* Ga8 Ir1 Zr2 [P4/mmm, no. 123], (113) face: r2SCAN specific surface energy 0.86 J/m²
* Ag3 I6 In1 [P2$_1$, no. 4], (001) face: r²SCAN+rVV10 specific surface energy 0.12 J/m²
* Al8 Mn4 Zr1 [I4/mmm, no. 139], (111) face: r2SCAN specific surface energy 1.71 J/m²
* Ni2 Sb1 Te2 [P6$_3$/mmc, no. 194], (0001) face, spin-restricted: r²SCAN+rVV10 specific surface energy 0.24 J/m²
* Pd16B3 [C2/c], (110) surface: r2SCAN specific surface energy 1.73 J/m²
* SrPt5 [P6/mmm], (11-21) surface: r2SCAN specific surface energy 1.61 J/m²
* O4 Ta1 Tb1 [P2/c, no. 13], (11$\bar{1}$) face: r2SCAN specific surface energy 0.98 J/m²
* Ag8 Hg3 Se16 Sn4 W1 [P1, no. 1], (011) face: r²SCAN+rVV10 (remark: may be polar) specific surface energy 0.36 J/m²
* Co3Ru4 [R-3m], (11-23) surface: r2SCAN (remark: perhaps lowered by a distortion) specific surface energy 2.46 J/m²
* Ag5 Na1 [P6/mmm, no. 191], (11$\bar{2}$1) face: r2SCAN specific surface energy 0.77 J/m²
* ordered TiGe$_{0.25}$Si$_{0.75}$ [P2$_1$/m, no. 11], (100) face: r2SCAN specific surface energy 1.80 J/m²
* ordered TlHf$_{0.125}$Ti$_{0.875}$WO$_5$F [Cm, no. 8], (100) face: r2SCAN (remark: perhaps lowered by a distortion) specific surface energy 0.77 J/m²
* Pt7 Rh16 Ru1 [Cm, no. 8], (20$\bar{3}$) face: r2SCAN specific surface energy 2.53 J/m²
* Ga1 Ni9 Y2 [Cmmm, no. 65], (111) face: r2SCAN specific surface energy 2.02 J/m²
* Na4 O12 Ti5 [P$\bar{3}$, no. 147], (01$\bar{1}$3) face: r²SCAN+rVV10 (remark: perhaps lowered by a distortion) specific surface energy 1.15 J/m²
* Ni5B2 [C2/c], (310) surface, no spin: r2SCAN specific surface energy 2.54 J/m²
* BiSbO4 [I41/a], (101) surface: r2SCAN specific surface energy 0.35 J/m²
* Ba2 O24 Ti11 [P$\bar{1}$, no. 2], (001) face: r2SCAN specific surface energy 0.73 J/m²
* BaAl11 [I41/amd], (101) surface: r2SCAN specific surface energy 0.81 J/m²
* Cs2 Pb2 Te3 [I2$_1$3, no. 199], (100) face: r²SCAN+rVV10 specific surface energy 0.21 J/m²
* Ag4Sn3Se8 [R-3m], (11-20) surface: r²SCAN+rVV10 specific surface energy 0.44 J/m²
* Cd2 Hf4 N1 [Fd$\bar{3}$m, no. 227], (311) face: r²SCAN+rVV10 specific surface energy 1.88 J/m²
* α-Zr [P63/mmc], (11-21) surface: r2SCAN specific surface energy 1.84 J/m² [measured: Zr (α (hcp), P63/mmc): mean surface energy = 1.9 J/m²]
* Mn1 Ni4 Zn3 [R$\bar{3}$m, no. 166], (01$\bar{1}$5) face: r2SCAN specific surface energy 1.98 J/m²